Compound & Space group & Method & Remark & Highest optical phonon frequency at Γ [1/cm] \\
\hline
Ti$_5$Rh$_4$Al & P4/mmm & PET-OMat-S (machine-learned potential) & without LO-TO splitting & 312 \\